amorphous InGaZnO4 of low density (5.53 g/cm³), O atom (bonded to 2 In, 1 Ga and 1 Zn; 3.98 Å from the defect) at interstitial H (charge +1; as a hydroxyl; nearest metals Ga at 2.3 Å, In at 2.8 Å, In at 2.9 Å, In at 3.2 Å and In at 3.3 Å); LAK on r2SCAN geometries (remark: such values missed their lab check; a learned potential made the glass); quadrupole coupling C_Q of ¹⁷O -1.92 MHz